Relaxed structures from a DFT study of Mo on In's site in InAl3P4 (P-43m)

They can include metastable forms and reference structures, such as a clean host or a free molecule. Learned potentials proposed many of the starting structures, and made any amorphous part.

A periodic cell (Al18In5MoP24, charge +3), relaxed in r2SCAN with forces of up to 0.22 eV/Å left:
48
Lattice="-5.5794 -5.5794 5.5794 -5.5794 5.5794 5.5794 -5.5794 0 -11.1589" pbc="T T T"
P -6.923 -1.337 -9.81
Al -8.395 0.096 -8.339
P -7.049 1.483 -6.996
Mo -11.155 -5.564 -5.58
Al -8.33 -2.761 -5.648
In -5.587 -0.007 -5.546
Al -8.351 2.784 -5.491
P -9.809 -4.207 -4.222
P -7.051 -1.485 -4.123
P -9.696 1.43 -4.119
Al -11.225 -2.759 -2.756
Al -2.825 -0.059 -2.813
Al -8.353 -0.024 -2.778
Al -11.064 2.782 -2.772
Al -5.579 2.768 -2.782
P -7.045 -4.128 -1.482
P -9.683 -1.497 -1.479
P -4.154 -1.445 -1.452
P -7.041 1.448 -1.455
P -12.583 1.484 -1.482
P -9.7 4.148 -1.439
Al -8.368 -2.824 -0.002
In -11.117 -0.007 -0.03
In -5.614 -0.008 0.018
Al -8.366 2.774 -0.001
P -12.58 -1.439 1.446
P -9.694 1.447 1.448
P -7.034 4.154 1.43
P -9.691 -4.128 1.476
P -7.049 -1.496 1.472
P -4.159 1.484 1.478
Al -5.511 -2.761 2.749
Al -13.913 -0.058 2.806
Al -8.381 -0.023 2.771
Al -11.161 2.767 2.771
Al -5.673 2.785 2.765
P -9.682 -1.489 4.113
P -4.1 -1.441 4.1
P -7.038 1.43 4.115
P -6.93 -4.213 4.224
In -11.143 -0.007 5.534
Al -8.383 2.782 5.487
Al -8.408 -2.76 5.645
In -5.574 0.009 5.574
P -9.689 1.48 6.996
P -7.054 -1.432 7.05
Al -8.34 0.094 8.331
P -9.818 -1.339 9.805

A periodic cell (Al18In5MoP24, charge +1, atomic moments summing to 1.7 μB), relaxed in r2SCAN with forces of up to 0.17 eV/Å left:
48
Lattice="-5.5794 -5.5794 5.5794 -5.5794 5.5794 5.5794 -5.5794 0 -11.1589" pbc="T T T"
Al -8.369 0.045 -8.362
P -7.043 1.476 -7.014
Al -8.361 -2.782 -5.62
In -5.582 -0.004 -5.566
Al -8.373 2.801 -5.541
P -9.769 -4.184 -4.196
P -7.049 -1.472 -4.13
P -9.697 1.445 -4.12
Al -11.189 -2.784 -2.789
Al -8.362 -0.012 -2.787
Al -2.794 -0.026 -2.792
Al -11.118 2.803 -2.798
Al -5.576 2.779 -2.784
P -7.043 -4.128 -1.473
P -9.695 -1.48 -1.474
P -4.139 -1.454 -1.46
P -7.035 1.447 -1.453
P -12.599 1.476 -1.48
P -9.698 4.133 -1.45
Al -8.367 -2.806 -0.003
In -11.145 -0.004 -0.025
In -5.587 -0.003 0.015
Al -8.367 2.784 -0.002
P -1.393 -1.38 1.388
P -9.7 1.447 1.448
P -7.035 4.138 1.441
P -9.692 -4.127 1.467
P -7.037 -1.479 1.465
P -12.594 -1.45 1.452
P -4.139 1.477 1.475
Al -5.547 -2.786 2.781
Al -13.941 -0.027 2.785
Al -8.371 -0.012 2.779
Al -11.162 2.779 2.776
Al -5.621 2.804 2.792
P -9.683 -1.477 4.118
P -4.11 -1.443 4.107
P -7.038 1.444 4.116
P -6.969 -4.184 4.191
Al -8.364 2.799 5.537
Mo -5.581 -5.569 5.579
Al -8.374 -2.782 5.615
In -11.148 -0.005 5.554
In -5.576 0.008 5.575
P -7.045 -1.438 7.046
P -9.694 1.474 7.011
Al -8.368 0.046 8.357
P -9.77 -1.378 9.769

A periodic cell (Al18In5MoP24, charge -1), relaxed in r2SCAN with forces of up to 0.13 eV/Å left:
48
Lattice="-5.5794 -5.5794 5.5794 -5.5794 5.5794 5.5794 -5.5794 0 -11.1589" pbc="T T T"
Al -8.351 0.001 -8.383
P -7.039 1.469 -7.032
Al -8.393 -2.81 -5.584
In -5.579 0 -5.59
Al -8.389 2.814 -5.593
P -9.784 -4.206 -4.213
P -7.043 -1.46 -4.136
P -9.699 1.457 -4.125
Al -11.154 -2.81 -2.821
Al -5.585 -2.788 -2.795
Al -8.368 -0.002 -2.796
Al -2.767 0.009 -2.769
Al -11.169 2.816 -2.819
P -7.043 -4.128 -1.464
P -9.702 -1.465 -1.468
P -4.124 -1.46 -1.465
P -12.608 1.47 -1.47
P -7.031 1.452 -1.454
P -9.696 4.125 -1.464
P -15.352 -1.369 -1.383
Al -8.368 -2.791 -0.002
In -11.166 -0.003 -0.017
In -5.566 -0.003 0.008
Al -8.368 2.797 -0.002
P -1.381 -1.364 1.376
P -9.705 1.453 1.45
P -9.694 -4.129 1.458
P -12.61 -1.457 1.459
P -7.031 -1.464 1.461
P -4.129 1.469 1.468
P -7.038 4.128 1.454
Al -11.153 -2.788 2.787
Al -5.583 -2.813 2.815
Al -13.969 0.011 2.762
Al -8.367 -0.001 2.79
Al -5.57 2.817 2.813
P -9.691 -1.463 4.126
P -4.117 -1.451 4.115
P -7.037 1.456 4.122
P -6.958 -4.204 4.208
Al -8.344 -2.808 5.58
In -11.152 0.001 5.579
In -5.576 0.003 5.576
Al -8.344 2.815 5.589
P -7.039 -1.446 7.037
P -9.697 1.47 7.026
Al -8.385 0.004 8.378
Mo -11.156 0.001 11.151

A periodic cell (Al18In5MoP24, charge -1, atomic moments summing to 1.3 μB), relaxed in r2SCAN:
48
Lattice="-5.5794 -5.5794 5.5794 -5.5794 5.5794 5.5794 -5.5794 0 -11.1589" pbc="T T T"
P -7.03 1.457 -7.04
Al -8.377 -2.812 -5.589
In -5.568 0.006 -5.587
Al -8.364 2.814 -5.602
P -9.768 -4.209 -4.241
P -7.039 -1.448 -4.141
P -9.696 1.472 -4.136
Al -11.151 -2.833 -2.838
Al -5.589 -2.782 -2.803
Al -13.942 0.006 -2.792
Al -8.37 0.008 -2.803
Al -2.771 0.008 -2.75
Al -11.164 2.827 -2.826
P -7.049 -4.122 -1.477
P -9.697 -1.472 -1.481
P -4.139 -1.456 -1.456
P -12.602 1.475 -1.485
P -7.033 1.456 -1.452
P -9.69 4.131 -1.471
P -15.291 -1.367 -1.414
Al -8.365 -2.785 -0.003
In -11.155 0.001 -0.035
In -5.577 0.003 0.023
Al -8.368 2.8 -0.002
P -12.595 -1.453 1.449
P -1.452 -1.371 1.414
P -9.704 1.453 1.447
P -9.686 -4.121 1.469
P -7.034 -1.468 1.473
P -4.137 1.476 1.481
P -7.045 4.136 1.462
Al -13.965 0.008 2.743
Al -11.149 -2.783 2.794
Al -5.583 -2.834 2.83
Al -8.363 0.008 2.796
Al -2.795 0.008 2.788
Al -5.576 2.83 2.822
P -9.693 -1.452 4.13
P -4.123 -1.461 4.121
P -7.04 1.47 4.134
P -6.968 -4.209 4.233
Al -8.357 -2.812 5.584
In -11.163 0.004 5.574
In -5.575 -0.003 5.575
Al -8.374 2.811 5.598
Mo -5.582 5.516 5.58
P -7.031 -1.456 7.029
P -9.707 1.453 7.037

A periodic cell (Al18In5MoP24, charge -3), relaxed in r2SCAN with forces of up to 0.11 eV/Å left:
48
Lattice="-5.5794 -5.5794 5.5794 -5.5794 5.5794 5.5794 -5.5794 0 -11.1589" pbc="T T T"
P -9.693 -1.459 -7.026
P -7.033 1.463 -7.046
Al -8.405 -2.838 -5.565
In -11.146 0.011 -5.578
In -5.57 0.014 -5.581
Al -8.364 2.827 -5.611
Mo -11.158 5.506 -5.566
P -9.783 -4.24 -4.247
P -12.602 -1.453 -4.126
P -7.047 -1.444 -4.136
P -9.687 1.492 -4.128
Al -11.133 -2.851 -2.861
Al -5.582 -2.753 -2.792
Al -13.94 0.011 -2.762
Al -8.363 0.023 -2.796
Al -11.177 2.834 -2.821
Al -2.762 0.039 -2.733
P -7.033 -4.104 -1.46
P -9.691 -1.463 -1.481
P -12.594 1.475 -1.463
P -9.685 4.145 -1.471
P -4.128 -1.447 -1.448
P -15.293 -1.34 -1.396
P -7.024 1.479 -1.449
Al -8.354 -2.749 0.006
In -11.139 0.002 -0.023
In -5.573 0.007 0.025
Al -8.361 2.832 0.005
P -1.434 -1.349 1.415
P -9.682 -4.104 1.466
P -7.015 -1.458 1.488
P -12.589 -1.444 1.458
P -9.694 1.472 1.456
P -4.131 1.48 1.481
P -7.036 4.15 1.476
Al -13.955 0.039 2.745
Al -11.135 -2.752 2.796
Al -8.351 0.018 2.805
Al -2.781 0.013 2.774
Al -5.549 2.842 2.839
Al -5.584 -2.854 2.873
P -9.67 -1.447 4.142
P -7.037 1.49 4.146
P -6.936 -4.241 4.257
Al -8.313 -2.836 5.577
In -11.145 0.011 5.585
Al -8.359 2.827 5.625
P -9.687 1.46 7.061

A periodic cell (Al18In5MoP24, charge -3, atomic moments summing to 0.6 μB), relaxed in r2SCAN:
48
Lattice="-5.5794 -5.5794 5.5794 -5.5794 5.5794 5.5794 -5.5794 0 -11.1589" pbc="T T T"
P -7.057 1.465 -7.042
Al -8.41 -2.849 -5.574
In -5.592 0.011 -5.6
Al -8.393 2.846 -5.614
P -9.772 -4.245 -4.207
P -12.605 -1.476 -4.13
P -7.054 -1.456 -4.142
P -9.706 1.483 -4.137
Al -11.135 -2.85 -2.839
Al -5.594 -2.78 -2.792
Al -13.951 -0.027 -2.781
Al -8.379 0.019 -2.812
Al -2.763 0.022 -2.768
Al -11.186 2.847 -2.829
P -7.037 -4.119 -1.451
P -9.697 -1.46 -1.477
P -4.127 -1.455 -1.473
P -12.604 1.46 -1.48
P -7.033 1.461 -1.455
P -9.693 4.127 -1.461
P -15.331 -1.335 -1.399
Al -8.366 -2.777 0.002
In -11.165 -0.004 -0.022
In -5.564 0.001 0.013
Al -8.37 2.798 0
P -9.704 -4.121 1.449
P -1.407 -1.342 1.396
P -12.607 -1.452 1.467
P -7.03 -1.456 1.472
P -9.709 1.46 1.454
P -4.131 1.463 1.476
P -7.043 4.13 1.453
Al -5.595 -2.854 2.829
Al -11.148 -2.78 2.786
Al -13.973 0.023 2.76
Al -8.355 0.021 2.805
Al -2.781 -0.024 2.773
Al -5.553 2.85 2.826
P -9.681 -1.458 4.13
P -4.124 -1.482 4.118
P -7.031 1.483 4.136
P -6.965 -4.242 4.196
Al -8.325 -2.845 5.566
In -11.143 0.008 5.587
In -5.574 -0.019 5.573
Al -8.345 2.843 5.61
Mo -5.582 5.559 5.577
P -9.68 1.459 7.034

A periodic cell (Al18In5MoP24, charge -2, atomic moments summing to 0.4 μB), relaxed in r2SCAN with forces of up to 0.10 eV/Å left:
48
Lattice="-5.5794 -5.5794 5.5794 -5.5794 5.5794 5.5794 -5.5794 0 -11.1589" pbc="T T T"
P -7.04 1.465 -7.044
Al -8.407 -2.834 -5.576
In -5.58 0.006 -5.593
Al -8.381 2.822 -5.61
P -9.793 -4.233 -4.24
P -7.049 -1.454 -4.142
P -9.701 1.474 -4.134
Al -11.142 -2.84 -2.849
Al -5.589 -2.776 -2.799
Al -13.952 0 -2.781
Al -8.374 0.008 -2.804
Al -2.765 0.025 -2.753
Al -11.182 2.826 -2.826
P -7.043 -4.122 -1.466
P -9.702 -1.466 -1.476
P -4.132 -1.457 -1.463
P -12.608 1.47 -1.474
P -7.035 1.46 -1.456
P -9.693 4.129 -1.471
P -15.315 -1.354 -1.404
Al -8.365 -2.776 -0.003
In -11.162 -0.001 -0.024
In -5.57 0.002 0.014
Al -8.368 2.808 -0.001
P -1.426 -1.359 1.402
P -9.692 -4.121 1.458
P -12.603 -1.454 1.458
P -7.027 -1.463 1.469
P -9.703 1.456 1.451
P -4.131 1.472 1.471
P -7.042 4.135 1.461
Al -13.972 0.025 2.746
Al -11.148 -2.777 2.79
Al -5.591 -2.841 2.842
Al -8.359 0.008 2.798
Al -2.783 0.001 2.776
Al -5.558 2.83 2.822
P -9.684 -1.457 4.13
P -4.121 -1.463 4.122
P -7.037 1.474 4.132
P -6.945 -4.232 4.232
Al -8.327 -2.832 5.571
In -11.151 0.005 5.581
In -5.575 -0.004 5.574
Al -8.357 2.82 5.606
Mo -5.583 5.519 5.579
P -7.031 -1.458 7.028
P -9.696 1.463 7.04

A periodic cell (Al18In5MoP24, charge -2, atomic moments summing to 1.8 μB), relaxed in r2SCAN:
48
Lattice="-5.5794 -5.5794 5.5794 -5.5794 5.5794 5.5794 -5.5794 0 -11.1589" pbc="T T T"
P -7.052 1.46 -7.036
Al -8.395 -2.844 -5.576
In -5.588 0.007 -5.598
Al -8.39 2.844 -5.612
P -9.735 -4.229 -4.174
P -12.605 -1.475 -4.131
P -7.049 -1.453 -4.141
P -9.703 1.481 -4.135
Al -11.143 -2.85 -2.829
Al -5.591 -2.778 -2.794
Al -8.376 0.015 -2.809
Al -2.775 0.011 -2.78
Al -11.179 2.843 -2.824
P -9.699 -1.462 -1.479
P -4.127 -1.453 -1.467
P -12.604 1.457 -1.482
P -7.032 1.46 -1.456
P -9.693 4.124 -1.459
P -7.03 -4.118 -1.449
P -15.322 -1.344 -1.413
Al -8.366 -2.777 -0.001
In -11.163 -0.004 -0.024
In -5.57 0.001 0.014
Mo -0.007 -0.001 0.002
Al -8.368 2.797 -0.001
P -9.708 -4.118 1.446
P -1.421 -1.355 1.417
P -12.607 -1.45 1.461
P -7.032 -1.457 1.471
P -9.709 1.459 1.452
P -4.132 1.463 1.477
P -7.041 4.128 1.452
Al -5.589 -2.851 2.818
Al -11.148 -2.778 2.786
Al -13.96 0.011 2.774
Al -8.359 0.016 2.802
Al -2.785 -0.017 2.781
Al -5.557 2.848 2.822
P -9.686 -1.457 4.13
P -4.125 -1.48 4.12
P -7.032 1.48 4.131
P -6.997 -4.226 4.16
Al -8.338 -2.842 5.567
In -11.146 0.004 5.586
In -5.574 -0.012 5.574
Al -8.347 2.84 5.606
P -9.683 1.455 7.029
Al -8.371 -0.021 8.371

A periodic cell (Al18In5MoP24, atomic moments summing to 0.8 μB), relaxed in r2SCAN with forces of up to 0.16 eV/Å left:
48
Lattice="-5.5794 -5.5794 5.5794 -5.5794 5.5794 5.5794 -5.5794 0 -11.1589" pbc="T T T"
Al -8.345 0.02 -8.384
P -7.027 1.465 -7.033
Al -8.365 -2.792 -5.607
In -5.566 -0.001 -5.583
Al -8.37 2.8 -5.578
P -9.767 -4.189 -4.219
P -7.035 -1.46 -4.14
P -9.69 1.446 -4.13
Al -11.162 -2.801 -2.813
Al -8.358 -0.007 -2.797
Al -2.767 -0.013 -2.78
Al -11.137 2.806 -2.819
P -7.045 -4.128 -1.485
P -9.692 -1.474 -1.477
P -4.126 -1.46 -1.467
P -7.025 1.449 -1.458
P -12.602 1.472 -1.486
P -9.691 4.125 -1.466
P -15.344 -1.388 -1.388
Al -8.361 -2.799 -0.01
In -11.152 -0.004 -0.033
In -5.568 -0.003 0.007
Al -8.363 2.788 -0.009
P -12.595 -1.457 1.445
P -9.7 1.447 1.439
P -7.032 4.129 1.441
P -9.68 -4.129 1.462
P -7.029 -1.471 1.455
P -4.123 1.471 1.466
Al -11.148 -2.795 2.786
Al -5.564 -2.804 2.792
Al -13.956 -0.014 2.757
Al -8.365 -0.007 2.777
Al -11.158 2.786 2.771
Al -5.588 2.808 2.796
P -9.689 -1.463 4.116
P -4.104 -1.449 4.098
P -7.031 1.446 4.11
P -6.961 -4.19 4.203
Al -8.36 -2.791 5.587
In -11.155 -0.001 5.556
In -5.57 0 5.568
Al -8.352 2.797 5.559
P -6.962 4.192 6.949
P -7.041 -1.444 7.039
P -9.7 1.464 7.012
Al -8.38 0.021 8.364
Mo -11.152 0 11.149

A periodic cell (Al18In5MoP24, atomic moments summing to 2.2 μB), relaxed in r2SCAN with forces of up to 0.12 eV/Å left:
48
Lattice="-5.5794 -5.5794 5.5794 -5.5794 5.5794 5.5794 -5.5794 0 -11.1589" pbc="T T T"
P -7.037 1.464 -7.033
Al -8.366 -2.806 -5.605
In -5.575 0 -5.583
Al -8.355 2.817 -5.58
P -9.757 -4.203 -4.228
P -7.045 -1.459 -4.139
P -9.694 1.475 -4.137
Al -11.165 -2.821 -2.827
Al -5.589 -2.791 -2.805
Al -13.912 0.024 -2.819
Al -8.37 0.003 -2.802
Al -2.792 -0.003 -2.763
Al -11.143 2.83 -2.819
P -7.042 -4.126 -1.472
P -9.694 -1.48 -1.485
P -4.149 -1.453 -1.456
P -12.59 1.479 -1.489
P -7.037 1.451 -1.454
P -9.688 4.138 -1.467
P -15.258 -1.365 -1.444
Al -8.366 -2.795 -0.003
In -11.143 0 -0.037
In -5.59 0.001 0.026
Al -8.367 2.794 -0.002
P -12.584 -1.45 1.449
P -1.484 -1.368 1.442
P -9.7 1.451 1.447
P -9.693 -4.125 1.466
P -7.038 -1.477 1.478
P -4.148 1.479 1.485
P -7.047 4.142 1.458
Al -11.149 -2.791 2.797
Al -5.57 -2.822 2.819
Al -13.944 -0.004 2.757
Al -8.364 0.004 2.795
Al -2.824 0.025 2.815
Al -5.595 2.832 2.814
P -9.686 -1.463 4.129
P -4.132 -1.461 4.132
P -7.041 1.473 4.134
P -6.979 -4.203 4.222
Al -8.369 -2.807 5.6
In -11.156 -0.002 5.571
In -5.576 0.009 5.575
Al -8.382 2.814 5.576
Mo -5.581 5.5 5.58
P -7.023 -1.456 7.019
P -9.699 1.46 7.029

A periodic cell (Al18In5MoP24, charge +2, atomic moments summing to 0.9 μB), relaxed in r2SCAN with forces of up to 0.21 eV/Å left:
48
Lattice="-5.5794 -5.5794 5.5794 -5.5794 5.5794 5.5794 -5.5794 0 -11.1589" pbc="T T T"
Al -8.369 0.07 -8.357
P -7.031 1.473 -7.011
P -9.796 4.192 -6.933
Al -8.333 -2.771 -5.643
In -5.567 -0.004 -5.559
Al -8.351 2.788 -5.523
P -9.784 -4.181 -4.24
P -7.041 -1.475 -4.139
P -9.689 1.435 -4.126
Al -11.198 -2.777 -2.777
Al -8.349 -0.019 -2.79
Al -2.799 -0.049 -2.807
Al -11.086 2.791 -2.792
Al -5.568 2.775 -2.785
P -7.046 -4.126 -1.494
P -9.684 -1.487 -1.482
P -4.143 -1.453 -1.465
P -7.031 1.447 -1.46
P -12.589 1.475 -1.493
P -9.693 4.138 -1.452
Al -8.36 -2.812 -0.01
In -11.126 -0.004 -0.037
In -5.593 -0.006 0.01
Al -8.362 2.779 -0.011
P -12.576 -1.449 1.44
P -9.691 1.446 1.439
P -7.03 4.141 1.425
P -9.678 -4.125 1.471
P -7.036 -1.484 1.459
P -4.141 1.477 1.472
Al -5.529 -2.781 2.753
Al -13.923 -0.05 2.782
Al -8.373 -0.019 2.768
Al -11.157 2.775 2.76
Al -5.643 2.794 2.769
P -9.679 -1.479 4.115
P -4.098 -1.45 4.088
P -7.033 1.435 4.107
P -6.942 -4.183 4.223
In -11.152 -0.006 5.531
Al -8.372 2.786 5.505
Mo -5.577 -5.569 5.577
Al -8.39 -2.771 5.625
In -5.568 0.006 5.566
P -6.94 4.189 6.924
P -7.046 -1.439 7.047
P -9.694 1.468 6.993
Al -8.359 0.066 8.338

A periodic cell (Al36In11MoP48, charge +1, atomic moments summing to 1.6 μB), relaxed in r2SCAN:
96
Lattice="5.5794 11.1589 5.5794 5.5794 5.5794 -11.1589 -5.5794 11.1589 -5.5794" pbc="T T T"
Mo 0.004 16.734 -16.732
Al 0.035 13.96 -13.949
P 1.456 15.293 -12.599
P 4.107 18.199 -12.63
In 0.001 11.175 -11.152
Al 2.79 19.527 -11.158
In 5.578 22.322 -11.158
Al 2.797 8.373 -11.121
Al 2.796 13.954 -11.149
In 0.001 16.753 -11.147
P 4.128 9.725 -9.703
P 1.459 12.627 -9.694
P -1.455 15.29 -9.704
P 4.123 15.297 -9.699
P 1.462 18.203 -9.696
P 7.053 18.198 -9.683
P 4.127 20.865 -9.705
P 7.042 23.766 -9.694
Al 2.79 5.62 -8.37
Al -0.012 8.385 -8.357
Al 5.55 8.372 -8.374
Al 8.36 11.148 -8.376
Al -2.794 11.201 -8.368
Al 2.788 11.168 -8.361
Al 0.006 13.966 -8.367
Al 5.575 13.955 -8.374
Al 2.785 16.743 -8.36
Al 8.374 16.715 -8.363
Al 5.58 19.529 -8.365
Al 2.794 22.321 -8.374
P 4.129 23.794 -7.058
P 4.12 7.048 -7.028
P 1.454 9.711 -7.034
P 7.033 9.686 -7.049
P -1.451 12.627 -7.038
P 4.121 12.63 -7.038
P 1.453 15.295 -7.019
P 7.022 15.295 -7.032
P 4.112 18.213 -7.034
P 7.047 20.846 -7.022
P 1.457 20.874 -7.034
P 9.787 18.12 -6.949
Al 2.801 2.806 -5.591
In 0.005 5.596 -5.577
Al 2.791 8.387 -5.572
In 0.01 11.175 -5.577
In 5.588 11.172 -5.593
Al -2.795 13.952 -5.608
Al 2.791 13.957 -5.573
Al 8.373 13.961 -5.612
In -0.014 16.751 -5.571
In 5.566 16.755 -5.58
Al 2.776 19.537 -5.572
Al -2.792 8.381 -5.542
P -4.201 12.545 -4.2
P 9.778 15.364 -4.195
P 1.463 7.048 -4.12
P -1.442 9.715 -4.123
P 4.139 9.716 -4.126
P 1.461 12.625 -4.116
P 7.06 12.636 -4.133
P -1.471 15.266 -4.125
P 4.123 15.296 -4.121
P 1.444 18.216 -4.097
P 7.022 18.209 -4.117
P 4.101 20.877 -4.111
Al 0.036 2.793 -2.781
Al -2.78 5.569 -2.779
Al 2.796 5.589 -2.791
Al 0.008 8.375 -2.783
Al 5.584 8.377 -2.788
Al -2.791 11.135 -2.789
Al 2.797 11.164 -2.793
Al -0.001 13.948 -2.788
Al 5.583 13.957 -2.801
Al 2.782 16.742 -2.783
Al -0.035 19.542 -2.784
P 1.456 4.144 -1.451
P -1.463 7.048 -1.461
P 4.12 7.051 -1.457
P 1.459 9.718 -1.456
P 4.123 12.632 -1.465
P 1.452 15.285 -1.451
P 7.046 15.297 -1.477
P -1.465 18.188 -1.463
P 4.098 18.216 -1.449
P 1.382 20.944 -1.379
In 0.001 5.606 0.001
Al 2.783 8.375 -0.003
In 0 11.167 0.001
In 5.578 11.175 -0.011
Al 2.791 13.949 0.003
P 4.125 9.715 1.443
P 7.04 12.63 1.442
P 1.463 7.045 1.464
P 4.136 15.266 1.468

A periodic cell (Al36In11MoP48, charge -1), relaxed in r2SCAN:
96
Lattice="5.5794 11.1589 5.5794 5.5794 5.5794 -11.1589 -5.5794 11.1589 -5.5794" pbc="T T T"
P 1.454 15.283 -12.616
Al 2.784 13.952 -11.163
In 0 16.749 -11.172
Al 2.79 19.534 -11.163
P 4.123 9.706 -9.704
P 1.458 12.617 -9.702
P -1.451 15.288 -9.71
P 4.127 15.284 -9.706
P 1.461 18.2 -9.7
P 4.127 20.866 -9.706
Al 5.587 8.342 -8.395
Al 2.789 11.152 -8.372
Al -0.004 13.947 -8.37
Al 5.586 13.955 -8.364
Al 2.79 16.735 -8.368
Al 5.586 19.532 -8.368
Al 2.792 22.321 -8.368
Al 5.567 25.137 -8.402
P 4.114 7.043 -7.042
P 1.448 9.707 -7.032
P 7.028 9.696 -7.044
P -1.463 12.622 -7.045
P 4.118 12.621 -7.041
P 1.45 15.287 -7.03
P 7.038 15.283 -7.03
P 9.784 18.112 -6.952
P 4.118 18.202 -7.04
P 1.454 20.867 -7.032
P 7.043 20.856 -7.028
P 4.123 23.789 -7.049
Al 2.789 8.368 -5.584
In -0.012 11.17 -5.58
In 5.591 11.171 -5.584
Al -2.817 13.921 -5.573
Al 2.79 13.952 -5.578
Al 8.405 13.977 -5.564
In 5.588 16.747 -5.581
In -0.004 16.75 -5.567
Al 2.79 19.532 -5.573
Al 8.392 19.502 -5.584
In 5.573 22.322 -5.584
P -4.205 12.531 -4.205
P 9.802 15.378 -4.219
P 1.457 7.037 -4.122
P -1.456 9.705 -4.125
P 4.129 9.707 -4.131
P 1.459 12.621 -4.118
P 7.049 12.628 -4.122
P -1.465 15.275 -4.132
P 4.127 15.288 -4.125
P 1.456 18.208 -4.109
P 7.037 18.197 -4.118
P 4.118 20.869 -4.117
Al 2.787 5.573 -2.79
Al -0.004 8.372 -2.795
Al 5.581 8.373 -2.789
Al -2.815 11.166 -2.815
Al 2.792 11.155 -2.79
Al -0.005 13.954 -2.789
Al 5.585 13.952 -2.788
Al -2.786 16.732 -2.786
Al 2.79 16.741 -2.787
Al 8.396 16.722 -2.819
Al 5.579 19.524 -2.794
Al 0.014 19.558 -2.753
Al 2.759 22.303 -2.762
P 1.455 4.125 -1.458
P -1.462 7.039 -1.462
P 4.119 7.041 -1.461
P 1.453 9.704 -1.454
P -1.468 12.62 -1.468
P 4.118 12.622 -1.46
P 1.452 15.286 -1.451
P 7.041 15.289 -1.46
P -1.464 18.199 -1.464
P 4.108 18.211 -1.457
P 1.361 20.956 -1.355
Mo 0 0.017 -0.001
In -0.001 5.58 -0.002
Al 2.793 8.374 0.007
In -0.001 11.171 -0.001
In 5.577 11.167 0.01
Al 8.367 13.946 0
Al 2.79 13.953 0.007
In 5.574 16.744 -0.006
In 0 16.76 0
Al 2.758 19.557 -0.01
P 1.459 7.036 1.46
P 4.127 9.703 1.457
P 1.466 12.616 1.466
P 7.041 12.618 1.456
P 4.133 15.276 1.463
P 1.463 18.197 1.464
Al 2.817 11.165 2.817
Al 5.575 13.92 2.813
Al 2.786 16.73 2.786

A periodic cell (Al36In11MoP48, atomic moments summing to 2.2 μB), relaxed in r2SCAN with forces of up to 0.13 eV/Å left:
96
Lattice="5.5794 11.1589 5.5794 5.5794 5.5794 -11.1589 -5.5794 11.1589 -5.5794" pbc="T T T"
Al 0.023 13.962 -13.956
Al 2.793 11.15 -13.94
P 1.464 15.281 -12.603
P 4.11 23.778 -12.621
Al 2.784 8.372 -11.155
Al -2.785 13.953 -11.161
In 0.003 16.746 -11.164
Al 2.79 19.524 -11.162
In -0.021 11.174 -11.148
Al 2.791 13.946 -11.149
P 4.128 9.704 -9.711
P 1.456 12.616 -9.692
P -1.45 15.288 -9.706
P 4.126 15.287 -9.701
P 1.459 18.197 -9.699
P 7.029 18.205 -9.704
P 4.122 20.87 -9.712
Al 2.807 5.59 -8.394
Al 5.577 8.34 -8.4
Al -0.008 8.375 -8.362
Al 2.794 11.152 -8.37
Al 0.001 13.956 -8.364
Al 5.58 13.953 -8.366
Al 2.787 16.738 -8.364
Al 8.359 16.742 -8.377
Al 5.573 19.536 -8.369
Al 2.793 22.322 -8.371
Al -2.816 11.168 -8.339
P 7.031 9.682 -7.054
P 4.12 7.041 -7.041
P 1.455 9.706 -7.034
P -1.457 12.622 -7.036
P 4.12 12.62 -7.039
P 1.449 15.294 -7.021
P 7.031 15.295 -7.036
P 4.109 18.209 -7.034
P 9.692 18.189 -7.037
P 1.451 20.875 -7.032
P 7.023 20.866 -7.022
P 4.122 23.792 -7.049
In 0.011 5.588 -5.593
Al -2.792 8.385 -5.557
Al 2.794 8.374 -5.579
In 0.003 11.167 -5.578
In 5.593 11.166 -5.593
Al -2.816 13.922 -5.581
Al 2.792 13.954 -5.577
Al 8.391 13.983 -5.586
In -0.014 16.749 -5.563
In 5.575 16.753 -5.582
Mo 11.097 16.791 -5.614
Al 2.776 19.537 -5.57
P -4.177 12.495 -4.182
P 9.806 15.346 -4.179
P 1.468 7.035 -4.122
P -1.437 9.701 -4.119
P 4.136 9.711 -4.13
P 1.463 12.62 -4.121
P 7.057 12.633 -4.133
P -1.473 15.263 -4.125
P 4.122 15.296 -4.125
P 1.442 18.218 -4.096
P 7.029 18.206 -4.121
P 4.098 20.871 -4.102
Al 0.001 2.789 -2.791
Al 2.792 5.572 -2.786
Al 0.014 8.368 -2.787
Al 5.583 8.374 -2.789
Al -2.79 11.138 -2.795
Al 2.795 11.157 -2.792
Al -0.002 13.944 -2.788
Al 5.585 13.957 -2.801
Al 2.786 16.746 -2.784
Al -0.008 19.565 -2.752
P 1.451 4.122 -1.453
P -1.457 7.044 -1.459
P 4.121 7.041 -1.46
P 1.461 9.706 -1.45
P -1.466 12.615 -1.466
P 4.122 12.629 -1.469
P 1.45 15.289 -1.456
P 7.054 15.288 -1.476
P 4.112 18.209 -1.451
P 1.391 20.938 -1.327
In 0.001 5.589 -0.001
Al 2.796 8.374 0.005
In -0.004 11.167 -0.005
In 5.574 11.176 -0.001
Al 2.787 13.953 -0.002
In 0.001 16.755 0
P 4.132 15.284 1.45
P 1.46 7.042 1.46
P 4.126 9.715 1.457
P 7.038 12.622 1.456
P 1.469 18.19 1.466
Al 2.784 5.57 2.785
